{"compound": "gaseous Fe(CO)3(NH3)", "system": "name: amminetricarbonyliron", "method": "B2GP-PLYP-D3(BJ)//ωB97X-D3(BJ)", "remark": "not checked against measurements; spin-contaminated", "vertical IE [eV]": 6.83, "vertical electron affinity (VEA) [eV]": 0.12, "adiabatic electron affinity Eea [eV]": 0.34, "anion VDE [eV]": 0.68}
{"compound": "gaseous InMe2(OMe)", "system": "name: methoxodimethylindium", "method": "r²SCAN-D4//ωB97X-D3(BJ)", "remark": "not checked against measurements", "vertical IE [eV]": 8.73, "adiabatic ionisation energy [eV]": 8.04, "adiabatic electron affinity Eea [eV]": 0.61, "anion VDE [eV]": 1.36}
{"compound": "gaseous InCl2(OCH2CF3)", "system": "name: dichloro(2,2,2-trifluoroethoxo)indium", "method": "PBE0-D3(BJ)//ωB97X-D3(BJ)", "remark": "not checked against measurements", "vertical IE [eV]": 10.63, "adiabatic ionisation energy [eV]": 9.74, "vertical electron affinity (VEA) [eV]": 0.83, "adiabatic electron affinity Eea [eV]": 2.41, "anion VDE [eV]": 3.50}
{"compound": "gaseous BMe(PH3)", "system": "name: methyl(phosphine)boron", "method": "B2GP-PLYP-D3(BJ)//ωB97X-D3(BJ)", "remark": "not checked against measurements; a ground state's spin is unsure", "vertical IE [eV]": 6.60, "adiabatic electron affinity Eea [eV]": 0.22}
{"compound": "gaseous WMe", "system": "name: methyltungsten", "method": "PBE0-D3(BJ)//ωB97X-D3(BJ)", "remark": "not checked against measurements", "vertical IE [eV]": 7.53, "adiabatic ionisation energy [eV]": 7.39, "vertical electron affinity (VEA) [eV]": 0.61, "adiabatic electron affinity Eea [eV]": 0.62, "anion VDE [eV]": 0.62}
{"compound": "gaseous CoF(CO)", "system": "name: carbonylfluorocobalt", "method": "PBE0-D3(BJ)//ωB97X-D3(BJ)", "remark": "not checked against measurements", "vertical IE [eV]": 9.39, "adiabatic ionisation energy [eV]": 8.86, "adiabatic electron affinity Eea [eV]": 1.44}
{"compound": "gaseous CrCl4", "system": "name: chromium tetrachloride", "method": "CCSD(T)//ωB97X-D3(BJ)", "remark": "not checked against measurements; a large triples correction; spin-contaminated", "vertical IE [eV]": 10.17, "anion VDE [eV]": 4.62}
{"compound": "gaseous NbEtCl4", "system": "name: tetrachloro(ethyl)niobium", "method": "B2GP-PLYP-D3(BJ)//ωB97X-D3(BJ)", "remark": "not checked against measurements", "vertical IE [eV]": 9.98, "adiabatic ionisation energy [eV]": 8.61, "vertical electron affinity (VEA) [eV]": 2.21, "adiabatic electron affinity Eea [eV]": 2.60, "anion VDE [eV]": 2.83}
{"compound": "gaseous ZnEt2(NHMe2)", "system": "name: (dimethylamine)diethylzinc", "method": "ωB97M-V//ωB97X-D3(BJ)", "remark": "not checked against measurements", "vertical IE [eV]": 7.94, "adiabatic ionisation energy [eV]": 7.07}
{"compound": "gaseous SbF2Cl", "system": "name: chlorodifluoroantimony", "method": "CCSD(T)//ωB97X-D3(BJ)", "remark": "not checked against measurements", "vertical IE [eV]": 11.54, "adiabatic ionisation energy [eV]": 11.23, "vertical electron affinity (VEA) [eV]": 0.20, "adiabatic electron affinity Eea [eV]": 1.34, "anion VDE [eV]": 3.23}
{"compound": "gaseous BMe3(NMe3)", "system": "name: trimethyl(trimethylamine)boron", "method": "PBE0-D3(BJ)//ωB97X-D3(BJ)", "remark": "not checked against measurements", "vertical IE [eV]": 9.11, "adiabatic ionisation energy [eV]": 8.00}
{"compound": "gaseous IrFCl", "system": "name: chlorofluoroiridium", "method": "ωB97M-V//ωB97X-D3(BJ)", "remark": "not checked against measurements", "vertical IE [eV]": 10.33, "adiabatic ionisation energy [eV]": 10.28, "vertical electron affinity (VEA) [eV]": 2.65, "adiabatic electron affinity Eea [eV]": 2.77, "anion VDE [eV]": 2.87}
{"compound": "gaseous SnClI3", "system": "name: chlorotriiodotin", "method": "PBE0-D3(BJ)//ωB97X-D3(BJ)", "remark": "not checked against measurements", "vertical IE [eV]": 9.39, "adiabatic ionisation energy [eV]": 9.23, "adiabatic electron affinity Eea [eV]": 2.82}
{"compound": "gaseous CoOI2", "system": "name: diiodooxocobalt", "method": "B2GP-PLYP-D3(BJ)//ωB97X-D3(BJ)", "remark": "not checked against measurements; the double hybrid and the other functionals disagree; a ground state's spin is unsure; spin-contaminated; an electronic state is unsure", "vertical IE [eV]": 10.00}
{"compound": "gaseous PtCl(CO)", "system": "name: carbonylchloroplatinum", "method": "CCSD(T)//ωB97X-D3(BJ)", "remark": "not checked against measurements", "vertical IE [eV]": 10.30, "adiabatic ionisation energy [eV]": 9.76, "vertical electron affinity (VEA) [eV]": 3.55, "adiabatic electron affinity Eea [eV]": 3.74, "anion VDE [eV]": 3.88}
{"compound": "gaseous AlH2(iBu)", "system": "name: dihydrido(isobutyl)aluminium", "method": "CCSD(T)//ωB97X-D3(BJ)", "vertical IE [eV]": 9.78, "adiabatic ionisation energy [eV]": 8.72}
{"compound": "gaseous Me2S", "system": "name: dimethyl sulfide", "method": "r²SCAN-D4//ωB97X-D3(BJ)", "remark": "this method's mean absolute error is over its lab check's limit", "vertical IE [eV]": 8.48}
{"compound": "gaseous SiMe3(Me-amd)", "system": "name: (N,N'-dimethylacetamidinato)trimethylsilane", "method": "PBE0-D3(BJ)//ωB97X-D3(BJ)", "remark": "not checked against measurements", "vertical IE [eV]": 7.61, "adiabatic ionisation energy [eV]": 7.27}
{"compound": "gaseous GaMe(OH2)", "system": "name: aqua(methyl)gallium", "method": "ωB97M-V//ωB97X-D3(BJ)", "remark": "not checked against measurements", "vertical IE [eV]": 7.30, "adiabatic ionisation energy [eV]": 6.98}
{"compound": "gaseous TiCl2(OH)2", "system": "name: dichlorodihydroxotitanium", "method": "r²SCAN-D4//ωB97X-D3(BJ)", "remark": "not checked against measurements", "vertical IE [eV]": 10.75, "adiabatic ionisation energy [eV]": 10.38, "vertical electron affinity (VEA) [eV]": 0.74, "adiabatic electron affinity Eea [eV]": 1.44, "anion VDE [eV]": 1.97}
{"compound": "gaseous RuBr2", "system": "name: ruthenium dibromide", "method": "B2GP-PLYP-D3(BJ)//ωB97X-D3(BJ)", "remark": "not checked against measurements", "vertical IE [eV]": 9.50, "vertical electron affinity (VEA) [eV]": 2.74, "adiabatic electron affinity Eea [eV]": 2.80, "anion VDE [eV]": 2.86}
{"compound": "gaseous Ge(OH)(dmamp)", "system": "name: (1-dimethylamino-2-methyl-2-propoxo)(hydroxo)germanium", "method": "r²SCAN-D4//ωB97X-D3(BJ)", "remark": "not checked against measurements", "vertical IE [eV]": 7.93, "adiabatic ionisation energy [eV]": 7.34}
{"compound": "gaseous AlMe(NH2)2", "system": "name: diamido(methyl)aluminium", "method": "PBE0-D3(BJ)//ωB97X-D3(BJ)", "vertical IE [eV]": 8.86}
{"compound": "gaseous TiCpH3", "system": "name: (cyclopentadienyl)trihydridotitanium", "method": "CCSD(T)//ωB97X-D3(BJ)", "remark": "not checked against measurements", "vertical IE [eV]": 9.83, "IP_ad (cation rearranges during geometry optimization) [eV]": 6.86, "vertical electron affinity (VEA) [eV]": 0.68, "adiabatic electron affinity Eea [eV]": 1.08, "anion VDE [eV]": 1.32}
{"compound": "gaseous BH3(NMe3)", "system": "name: trihydrido(trimethylamine)boron", "method": "CCSD(T)//ωB97X-D3(BJ)", "remark": "not checked against measurements", "vertical IE [eV]": 10.38, "adiabatic ionisation energy [eV]": 8.84}
{"compound": "gaseous AlCl(NH3)", "system": "name: amminechloroaluminium", "method": "B2GP-PLYP-D3(BJ)//ωB97X-D3(BJ)", "remark": "not checked against measurements", "vertical IE [eV]": 7.62, "adiabatic ionisation energy [eV]": 7.15}
{"compound": "gaseous TiMeCl3", "system": "name: trichloro(methyl)titanium", "method": "B2GP-PLYP-D3(BJ)//ωB97X-D3(BJ)", "remark": "not checked against measurements", "vertical IE [eV]": 10.64, "adiabatic ionisation energy [eV]": 9.74, "vertical electron affinity (VEA) [eV]": 1.57, "adiabatic electron affinity Eea [eV]": 2.12, "anion VDE [eV]": 2.53}
{"compound": "gaseous GeCl3(OSiH3)", "system": "name: trichloro(siloxy)germane", "method": "ωB97M-V//ωB97X-D3(BJ)", "remark": "not checked against measurements", "vertical IE [eV]": 11.52, "vertical electron affinity (VEA) [eV]": 0.25, "adiabatic electron affinity Eea [eV]": 1.80, "anion VDE [eV]": 3.61}
{"compound": "gaseous HfHCl3", "system": "name: trichlorohydridohafnium", "method": "ωB97M-V//ωB97X-D3(BJ)", "remark": "not checked against measurements", "vertical IE [eV]": 11.76, "adiabatic ionisation energy [eV]": 10.73, "vertical electron affinity (VEA) [eV]": 0.61, "adiabatic electron affinity Eea [eV]": 1.00, "anion VDE [eV]": 1.93}
{"compound": "gaseous TaF5(py)", "system": "name: pentafluoro(pyridine)tantalum", "method": "ωB97M-V//ωB97X-D3(BJ)", "remark": "not checked against measurements", "vertical IE [eV]": 10.71, "adiabatic ionisation energy [eV]": 10.28, "vertical electron affinity (VEA) [eV]": 0.66, "adiabatic electron affinity Eea [eV]": 1.27, "anion VDE [eV]": 1.81}
{"compound": "gaseous Rh(N2)", "system": "name: (dinitrogen)rhodium", "method": "B2GP-PLYP-D3(BJ)//ωB97X-D3(BJ)", "remark": "not checked against measurements", "vertical IE [eV]": 7.51, "adiabatic ionisation energy [eV]": 7.41, "vertical electron affinity (VEA) [eV]": 0.56, "adiabatic electron affinity Eea [eV]": 1.21, "anion VDE [eV]": 1.22}
{"compound": "gaseous SbFCl2", "system": "name: dichlorofluoroantimony", "method": "r²SCAN-D4//ωB97X-D3(BJ)", "remark": "not checked against measurements", "vertical IE [eV]": 10.77, "adiabatic ionisation energy [eV]": 10.57, "vertical electron affinity (VEA) [eV]": 0.41, "adiabatic electron affinity Eea [eV]": 1.77, "anion VDE [eV]": 3.40}